## tetragonal NiCrSbO₆ (P4₂nm, tetragonal)
r2SCAN+U results
⟨μ_spin(Ni)⟩ including induced moments: 2 μ_B
⟨μ_spin(Cr)⟩ including induced moments: 1 μ_B

## Ba3SrPo4 (Cmmm)
r2SCAN+rVV10 results
electric field gradient Vzz at Sr: 0.22 ×10²¹ V/m²
quadrupole asymmetry parameter for strontium: 0.65
Sr quadrupolar coupling constant CQ (absolute value): 1.64 MHz
highest nuclear quadrupole resonance frequency of strontium: 0.263 MHz

## monoclinic Li₃Co(CO₃)(PO₄) (P2₁/m, monoclinic)
r2SCAN+U results
first-neighbor distance r(C–O): 1.28 Å
first-neighbor distance r(P–O): 1.52 Å
first-neighbor distance r(Li–O): 1.87 Å
first-neighbor distance r(Co–O): 2.01 Å

## rhombohedral RbNa₂Au₃P₂ (R3̄m, rhombohedral)
r²SCAN results
electric field gradient Vzz at Rb: -2.82 ×10²¹ V/m²
quadrupole asymmetry parameter for rubidium: 0.00
Rb quadrupolar coupling constant CQ (absolute value): 9.09 MHz
highest nuclear quadrupole resonance frequency of rubidium: 4.55 MHz
electric field gradient Vzz at Na: -0.29 ×10²¹ V/m²
quadrupole asymmetry parameter for sodium: 0.00

## orthorhombic TaPd₂ (Immm, orthorhombic)
r²SCAN results
N_5d(EF) of Ta in states/(eV·Ta atom): 0.97
N_4d(EF) of Pd in states/(eV·Pd atom): 0.21

## monoclinic Ba₃Ag₂In₄ (C2/m, monoclinic)
r²SCAN results
CIE L*: 79
CIE 1976 a* coordinate: 0.00
CIELAB b*: 11
C*: 11

## Ni3Cu (R-3m)
r²SCAN results
Cu quadrupolar coupling constant CQ (absolute value): 0.921 MHz
highest nuclear quadrupole resonance frequency of copper: 0.460 MHz

## monoclinic lanthanum tetraphosphate (C2/c, monoclinic)
r²SCAN results
elastic modulus c11: 117 GPa
elastic modulus c12: 21.7 GPa
elastic modulus c13: 37.3 GPa
elastic modulus c22: 109 GPa
elastic modulus c23: 23.3 GPa
elastic modulus c33: 145 GPa

## tetragonal Rb₂NaFeOF₅ (I4mm, tetragonal)
r2SCAN+U results
n-type DOS effective mass: 4.4 m0
NC (300 K): 2.3e+20 cm⁻³
energy offset of the next same-spin conduction band: 1.36 eV
hole effective mass mp*: 20 m0
hole density-of-states effective mass: 18 m0
effective density of states for holes at room temperature: 1.9e+21 cm⁻³

## monoclinic FeRh₃Sb₈ (P2/m, monoclinic)
r²SCAN results
magnetic moment per atom: 0.00 Bohr magnetons per atom

## NdPuN2I (P21/m)
r²SCAN results
number of 5d electrons per neodymium atom in filled states: 1.5
Nd 5d-band center vs. VBM (occupied states): -2.86 eV
number of 6d electrons per plutonium atom in filled states: 1.7
Pu 6d-band center vs. VBM (occupied states): -3.19 eV
number of 5f electrons per plutonium atom in filled states: 5.0
Pu 5f-band center vs. VBM (occupied states): -1.34 eV

## monoclinic Sr₃Co₂WO₉ (C2/m, monoclinic)
HSE06 results
highest Co on-site moment magnitude within atom-centered spheres: 3.02 μ_B
highest O on-site moment magnitude within atom-centered spheres: 0.14 μ_B